First-principles data

Crystal & Symmetry & Theory & Remark & Energy relative to the composition-weighted average of RbAuC$_{2}$N$_{2}$ and RbAgC$_{2}$N$_{2}$ in their R-3 forms [meV per atom] \\
\hline
Au$_{2}$AgRb$_{3}$C$_{6}$N$_{6}$ & P-1, no. 2 & PBE+D3 & doubtful: it includes the strain energy of another functional's geometry & -0.387 \\